Simulation summary

formula	system	functional	remark	barrier to reach the tetragonal phase [meV per formula unit]
polar orthorhombic (Pca21) ZrO2 with Tm on 18.8% of the cation sites and compensating vacancies on 4.69% of the O sites	stress-free, one quasi-random Zr26Tm6O61 cell, uniform polarization reversal through the tetragonal structure	r2SCAN+rVV10	not checked against measurements; the polar phase is strongly distorted; the reversed state isn't stable	2.2
polar orthorhombic (Pca21) Hf0.75Zr0.25O2 with Ga on 12.5% of the cation sites and compensating vacancies on 3.12% of the O sites	stress-free, one quasi-random Hf21Zr7Ga4O62 cell, uniform polarization reversal through the tetragonal structure	HSE06 on r2SCAN+rVV10 geometries	not checked against measurements; the tetragonal structure is distorted; the reversed state isn't stable	19.2
La,Gd-codoped polar orthorhombic (Pca2_1) Hf0.5Zr0.5O2 with La on 6.25% and Gd on 6.25% of the cation sites and compensating vacancies on 3.12% of the O sites	0 GPa, one Hf14Zr14La2Gd2O62 quasirandom supercell, spatially uniform +P to −P switching, tetragonal pathway	r2SCAN+rVV10	not checked against measurements; the tetragonal structure is distorted; the reversed state isn't stable	22.7